First-principles data

Calculations on ZnCuBa2 in #38 with MACE-MPA-0 (machine-learned potential) yield a bulk modulus B0 of 16 GPa.